{"compound": "Al(C2H5)Cl2 on the mixed aluminum/iridium-terminated IrAl (110) surface", "method": "detailed balance with unit sticking on optB88-vdW//rev-vdW-DF2", "remark": "the same calculation in rev-vdW-DF2 missed its lab check on binding energies", "log10 of the desorption rate constant in s⁻¹ (200 °C)": -3.3, "log10 of the desorption rate constant in s⁻¹ (300 °C)": 0.3, "log10 of the desorption rate constant in s⁻¹ (400 °C)": 2.9}
{"compound": "gas-phase ion-pair formation e⁻ + ZnCl(acac) → ZnCl⁻ + acac⁺ (rearranged) + e⁻", "system": "acac: acetylacetonato", "method": "PBE0-D3(BJ)//ωB97X-D3(BJ)", "remark": "not checked against measurements", "thermochemical threshold energy at 0 K [eV]": 10.34}
{"compound": "gas-phase reaction ZrCl3(NiPr2) → ZrCl3(NHiPr) + propene", "method": "PBE0-D3(BJ)", "magnitude of the transition state's imaginary frequency [cm-1]": 1121, "C-H distance in the transition state (breaking bond) [Å]": 1.211, "N-C distance in the transition state (breaking bond) [Å]": 2.574, "N-H distance in the transition state (forming bond) [Å]": 1.686}
{"compound": "an interstitial O2 molecule in amorphous In-Ga-Zn oxide (In:Ga:Zn = 2:3:1)", "system": "at a site beside a void where it rests at charge 0 as a triplet O2 molecule, with O bonded to no metal, and O bonded to no metal", "method": "HSE06 (relaxed in HSE06)", "remark": "a learned potential made the glass; not checked against measurements, and a related check on crystals missed; one site in one model", "transition level below conduction band (0/-2) [eV]": 0.80, "transition level below conduction band (0/-1) [eV]": 0.37, "transition level below conduction band (-1/-2) [eV]": 1.24}
{"compound": "gaseous Bi(vinyl)3", "system": "name: trivinylbismuth", "method": "CCSD(T)//ωB97X-D3(BJ)", "remark": "not checked against measurements", "vertical ionization energy [eV]": 8.45, "adiabatic ionization energy [eV]": 8.03}
{"compound": "bare (100) face of TiN", "system": "reaction [C4H9S]* + RuO4 → [C4H9S]ORuO3* at a full inhibitor layer of butanethiol (bound by BuSH → C4H9S* + ½ H2; 5.6 per nm²), 1.78 nm² supercell, gas pressure 10 Pa", "method": "transition-state theory on r²SCAN+rVV10", "remark": "not checked against measurements; from a constrained structure, not a true saddle; other bonds change too; the reference layer relaxed to a lower form; the top may be a constrained point on the way into the layer; with estimated vibrations", "log10 of the net rate per site in s⁻¹, ignoring competing reactions (150 °C)": -7.3, "log10 of the net rate per site in s⁻¹, ignoring competing reactions (250 °C)": -5.8, "log10 of the net rate per site in s⁻¹, ignoring competing reactions (350 °C)": -4.7}
{"compound": "the gas-phase abstraction MoI4 + H → MoI3 + HI", "method": "ωB97X-D3(BJ)", "Hirshfeld charge on the Mo in the first product [e]": 0.35, "H-I distance (new bond in the second product) [Å]": 1.61, "H-I Mayer bond order (new bond in the second product)": 0.99}
{"compound": "HfO2 (polar orthorhombic Pca2₁) doped with Mg on 9.38% of the cation sublattice and charge-balanced by vacancies on 4.69% of O sites", "system": "zero stress, single Hf29Mg3O61 SQS, single domain, axis 1 ∥ long axis, axis 3 ∥ P (fluorite reference)", "method": "r²SCAN+rVV10", "remark": "not checked against measurements", "piezoelectric constant e31 [C/m²]": -0.11, "piezoelectric constant e32 [C/m²]": -0.93, "piezoelectric constant e15 [C/m²]": 0.18, "piezoelectric constant e24 [C/m²]": 0.86}
{"compound": "B-doped rutile TiO2 with 2 B replacing Ti and 1 O vacancy per 16 formula units", "system": "most stable configuration found, fully relaxed cell, P1 symmetry, parent rutile axes a ≤ b, monodomain response at 0 K and fixed strain", "method": "r²SCAN+rVV10 with PBEsol's Born charges and ε∞", "remark": "this method missed its lab check; the cell is polar, so this may be a frozen ferroelectric's response; undoped rutile TiO2 comes out much too soft", "lowest principal static permittivity": 65.5, "middle principal static permittivity": 83.8, "highest principal static permittivity": 87.9}
{"compound": "C5H5 adsorbed on Co(0001)", "system": "lateral cell area: 1.33 nm²", "method": "rev-vdW-DF2", "remark": "not checked against measurements; at best metastable in rev-vdW-DF2", "mean formation energy per adsorbate (3.8 per nm², against CH4(g) and H2(g)) [eV]": 5.05}
{"compound": "the fcc Cu(111) / hcp Ru(10-10) junction", "system": "listed from the bottom up, matched at 10:5 surface cells, strained by up to 1.8%, each crystal's close-packed rows turned from the last one's by 19°", "method": "DFT (r2SCAN)", "remark": "this method missed its lab check; an idealized interface; it has moments that may be an artifact", "work of adhesion (between the lower Cu and the upper Ru) [J/m²]": 3.37}
{"compound": "InGaZnO4:Y (R3m, 25% substitution on the Zn site, [Y] = 3.1×10²¹ cm⁻³)", "system": "Ga and Zn on separate crystal planes, periodically arranged neutral dopants, cell fixed to the undoped r2SCAN one, spin-orbit interaction omitted", "method": "DFT (r2SCAN)", "remark": "not checked against measurements", "Fermi level above the conduction band edge (undoped host with as many electrons in rigid bands) [eV]": 1.979, "density of states at the Fermi level (undoped host with as many electrons in rigid bands) [per eV per cm³]": 3.4e+21}
{"compound": "rutile-structured TiO2 with Ti-site Zr substitution (1 in 8 f.u.)", "system": "(110) film at +2% biaxial strain, space group Cm, the ideal rutile cell's axes a ≤ b", "method": "PBEsol on r²SCAN+rVV10 geometries", "remark": "not checked against measurements; for one orientation of the dopants; its symmetry isn't settled", "mean Born effective charge of O along a [e]": -2.86, "mean Born effective charge of O along b [e]": -2.86, "mean Born effective charge of O along c [e]": -3.56}
{"compound": "amorphous In-Ga-O with In:Ga = 3:1", "system": "O atom (bonded to 3 In; to 4 In without the defect; 2.05 Å from the defect) at an O vacancy (charge 0; the missing O was bonded to 4 In; nearest metals In at 1.8 Å, In at 2.2 Å, In at 2.3 Å, In at 2.4 Å and Ga at 3.6 Å)", "method": "DFT (r2SCAN)", "remark": "such values missed their lab check; a learned potential made the glass; the sign means little, as η is near 1", "quadrupole coupling C_Q of ¹⁷O [MHz]": -3.92, "field-gradient asymmetry η": 0.91}
{"compound": "Cu 4-atom cluster on dimerized Si(100)-(2×1) carrying a single H on every dimer atom", "system": "best structure from the search, no reaction with the substrate", "method": "HSE06+D3(BJ)//r²SCAN+rVV10", "remark": "the same calculation in r2SCAN+rVV10 missed its lab check; rests on an intact structure that is metastable against reacting with the surface; the flat form isn't level", "binding energy per atom against free atoms (positive if bound) [eV]": 2.31, "energy to split into adsorbed clusters of 2 and 2 atoms [eV]": 0.80}
{"compound": "perovskite SrTiO3 with 1 Sr replaced by Zn in a supercell of 4 formula units", "system": "stress-free, space group Pm, pseudocubic axes a ≤ b ≤ c", "method": "r²SCAN+rVV10", "remark": "not checked against measurements; from finite fields, so perhaps 2-3% low", "optical permittivity along a": 5.52, "optical permittivity along b": 5.29, "optical permittivity along c": 4.87}
{"compound": "hydrogen-passivated Si0.5Ge0.5(100)-2×1 surface with a single H bonded to every dimer atom", "system": "etch step (*Si)SiH3 + *Ge-H → *Si + *Ge + SiH4(g) (SiH4 leaving, with a neighbour's H; once the site has reacted with 2 H2), Si center with initial d(Si–H) = 1.48, 1.48, 1.49 Å and d(Si–Si) = 2.35 Å, breaking the 2.35 Å bond, cell area 1.22 nm²", "method": "RPBE//r²SCAN+rVV10", "remark": "r2SCAN+rVV10 missed its lab check on barriers; one random arrangement of the alloy", "activation barrier [eV]": 1.31}
{"compound": "amorphous InGaZnO4", "system": "O atom (bonded to 2 In, 1 Ga and 1 Zn; 2.98 Å from the defect) at interstitial H (charge -1; as H on metal; nearest metals Zn at 1.7 Å, In at 2.1 Å, Zn at 2.9 Å, Ga at 3.0 Å and In at 3.2 Å)", "method": "DFT (r2SCAN)", "remark": "such values missed their lab check; a learned potential made the glass; usually not the lowest form at this charge; includes a lasting rearrangement of the glass", "quadrupole coupling C_Q of ¹⁷O [MHz]": -3.12, "field-gradient asymmetry η": 0.36}
{"compound": "amorphous In-Ga-Zn-O (In:Ga:Zn = 1:3:6)", "system": "Zn atom (neighbours O at 1.97, 2.00, 2.05, 2.08 and 2.15 Å; nearest metal Zn at 2.78 Å; 4.03 Å from the defect) at interstitial H (charge 0; as H on metal; nearest metals Zn at 1.7 Å, Zn at 1.7 Å, Zn at 2.6 Å, Zn at 3.3 Å and Ga at 3.4 Å)", "method": "LAK on r²SCAN geometries", "remark": "a learned potential made the glass; the structure isn't a minimum in HSE06; this form is never the stable one in HSE06", "net s spin on the atom (in its PAW sphere) [electrons]": -0.004, "net p spin on the atom (in its PAW sphere) [electrons]": -0.003, "net d spin on the atom (in its PAW sphere) [electrons]": 0.013}
{"compound": "nitrogen incorporated in place of oxygen in an amorphous Ga-Zn-O network (Ga-to-Zn ratio of 1 to 1)", "system": "at an O position whose bonds measured 1.80 and 1.83 Å to Ga and 1.95 Å to Zn before the defect was introduced", "method": "hybrid DFT (HSE06)", "remark": "a learned potential made the glass; not checked against measurements, and a related check on crystals missed; the RPA puts such levels lower in energy; one site in one model", "transition level below conduction band (+1/-1) [eV]": 1.09}
{"compound": "gas-phase reaction NH3 + SiH(NH2)3 → H2 + Si(NH2)4", "system": "second reactant: a molecular model of a hydride on nitride; surface modeled: silicon nitride", "method": "r²SCAN-D4//ωB97X-D3(BJ)", "remark": "not checked against measurements", "reaction enthalpy at 298 K [kJ/mol]": -67.4}
{"compound": "otherwise bare GaAs(110)", "system": "reaction AsH3(g) + CH3* → AsH2* + CH4(g) (exchange with a surface group; the molecule's H atom bonds to the surface group's C atom, and the rest of the molecule stays on the surface) at a surface Ga atom, H on an adjacent As, 1.35 nm² surface cell", "method": "transition-state theory on ωB97M-V//r²SCAN+rVV10", "remark": "not checked against measurements; the barrier may be largely the molecule's release from another site", "log10 of the rate of crossing the barrier in s⁻¹ (from the gas at 1 Torr, per free site, 400 °C)": -8.5, "log10 of the rate of crossing the barrier in s⁻¹ (from the gas at 1 Torr, per free site, 550 °C)": -6.5, "log10 of the rate of crossing the barrier in s⁻¹ (from the gas at 1 Torr, per free site, 700 °C)": -5.2, "log10 of the rate constant of crossing the barrier in s⁻¹ (from the adsorbed state, 400 °C)": -3.4, "log10 of the rate constant of crossing the barrier in s⁻¹ (from the adsorbed state, 550 °C)": -0.6, "log10 of the rate constant of crossing the barrier in s⁻¹ (from the adsorbed state, 700 °C)": 1.3}
{"compound": "amorphous In-Ga-Zn-O (In:Ga:Zn = 10:1:1)", "system": "In atom (bonded to 5 O at 2.03 to 2.24 Å), quenched, defect-free, sample ID 2", "method": "DFT (r2SCAN)", "remark": "such values missed their lab check, which had only other elements; a learned potential made the glass", "quadrupole coupling C_Q of ¹¹⁵In [MHz]": -252, "field-gradient asymmetry η": 0.38}
{"compound": "SiO2 (amorphous)", "system": "one CH4 molecule", "method": "transition-state theory on PBE0-D3(BJ) on r²SCAN+rVV10 geometries", "remark": "not checked against measurements; a learned potential made the glass; uncertain by an order of magnitude or more; a real film may be far more permeable", "log10 of the permeability in mol/(m s Pa) (dilute gas, 25 °C, median over 5 cells)": -42.1, "log10 of the permeability in mol/(m s Pa) (dilute gas, 200 °C, median over 5 cells)": -32.2, "log10 of the permeability in mol/(m s Pa) (dilute gas, 400 °C, median over 5 cells)": -27.1, "log10 of the permeability in mol/(m s Pa) (dilute gas, 900 °C, median over 5 cells)": -21.8}
{"compound": "InGaZnO4 (R3m) with Ge on 11.1% of the Zn sites (1.4×10²¹ cm⁻³)", "system": "crystal with Ga and Zn in separate layers, periodic array of neutral dopants, at the undoped r2SCAN lattice, no spin-orbit coupling", "method": "DFT (r2SCAN)", "remark": "not checked against measurements", "Fermi level above the conduction band edge (undoped host with as many electrons in jellium) [eV]": 1.888}
{"compound": "nickel impurity at the Σ5 (210)[001] symmetric tilt boundary in fcc copper", "system": "substitutional at Cu site, 1.17 solute atoms/nm²", "method": "DFT (r2SCAN)", "remark": "the solute's site lies off the boundary plane", "shortest Ni-Cu distance [Å]": 2.39, "Bader charge of the Ni solute [e]": -0.08, "expansion normal to the boundary, relative to the clean one [Å]": -0.02}
{"compound": "TiSi2(001) (C54, bare) vs. SiO2 (amorphous, 4.1 OH/nm²)", "system": "initial uptake of HfCl4 after the inhibitor butylphosphonic acid (100 Pa; a layer with a one-molecule gap in each cell wherever it stays), 10 Pa precursor partial pressure", "method": "transition-state theory on rev-vdW-DF2//r²SCAN+rVV10 (no better than guessing on published processes)", "remark": "this method missed its lab check on sticking probabilities; first steps on ideal surfaces, not a film's selectivity; one patch of a glass that a learned potential made; the slab has a lower form; this approach missed its lab check on selectivity; uptake on SiO2 may be too high; uptake on TiSi2(001) is rough", "log10 of the uptake rate on TiSi2(001) over that on SiO2 (150 °C)": 0.0}
{"compound": "amorphous Al2O3 with 7.2 OH per nm²", "system": "reaction [C2H5S]* + Mo(CO)6 → [C2H5S]Mo(CO)5* + CO at a full inhibitor layer of ethanethiol (bound by EtSH + OH* → C2H5S* + H2O; 4.5 per nm²), less one molecule per cell,, 1.11 nm² cell, gas at 10 Pa", "method": "transition-state theory on r²SCAN+rVV10", "remark": "not checked against measurements; one patch of a glass that a learned potential made; the slab has a lower form; with estimated vibrations", "Arrhenius activation energy of the reaction from the adsorbed state (250 °C) [eV]": 1.26, "log10 of the prefactor of the reaction from the adsorbed state in s⁻¹ (250 °C)": 12.6, "log10 of the rate constant of the reaction from the adsorbed state in s⁻¹ (250 °C)": 0.4, "log10 of the reverse rate constant in s⁻¹ (250 °C)": 6.7, "log10 of the reaction probability per collision (250 °C)": -10.4}
{"compound": "gaseous Ru(CH3O)(dmpd)", "system": "dmpd: 2,4-dimethylpentadienyl", "method": "ωB97X-D3(BJ)", "dipole moment [D]": 1.68}
{"compound": "a-Si2N2O surface with 1.7 NH2 nm⁻², 3.4 OH nm⁻² and 3.4 NH nm⁻²", "system": "AsH3 adsorbed, 1.18 nm² supercell, gas pressure 10 Pa", "method": "transition-state theory on r²SCAN+rVV10", "remark": "not checked against measurements; one patch of a glass that a learned potential made; the slab has a lower form", "log10 of the equilibrium fractional coverage by the intact molecule, ignoring reactions (250 °C)": -8.2}
{"compound": "gas-phase reaction NCl → N + Cl", "method": "r²SCAN-D4//PBE0-D3(BJ)", "remark": "not checked against measurements", "bond dissociation enthalpy at 298 K [kJ/mol]": 294.8}
{"compound": "the reaction (MeCp)* + O* → cyclo[C(CH2)CHCHCHCH]* + OH* on Pt(111)", "method": "rev-vdW-DF2", "remark": "this method missed its lab check; the barrier may be too low, as DFT didn't follow the whole path", "activation barrier from the separately adsorbed reactants [eV]": 0.87}